rev-vdW-DF2 predicts that Ru(C₂H₅)(CO)₂ on Ru(0001) has an adsorbate C–O bond length of 1.19 Å.